[DFT-HSE06] ZrGe2O6, (10-11) film, film thickness ~12 Å, plane indexed on the ordered lattice: calculated smallest direct gap = 5.039 eV